DFT results

According to Boltzmann equation in r2SCAN+rVV10, ordered Cd₀.₅Zn₀.₅I₂ [I4₁cd] (temperature: 300) has a directionally averaged lattice thermal conductivity κ_L at room temperature from the r2SCAN phonon BTE of 0.29 W/m-K, a lattice thermal conductivity along the least conductive direction at room temperature (BTE, r2SCAN) of 0.28 W/m-K, a r2SCAN Boltzmann-transport lattice thermal conductivity anisotropy (highest/lowest direction) at room temperature of 1.13, a mode-averaged phonon linewidth normalized by frequency at room temperature in r2SCAN with van der Waals corrections of 3.2 % and a relative coherence contribution to the lattice thermal conductivity at room temperature (dispersion-corrected r2SCAN) of 37 %.

According to r²SCAN, rock-salt lutetium monosulfide has a majority-minus-minority spin polarisation of the current of 0.00 %, an ω_p,min over all directions of 7.37 eV, a max. eigenvalue of the ω_p tensor of 7.37 eV, a ρλ product of 9.4 10⁻¹⁶ Ω m², a ρ × λ (best axis) of 9.4 10⁻¹⁶ Ω m² and a ρ_0λ along the worst transport axis of 9.4 10⁻¹⁶ Ω m².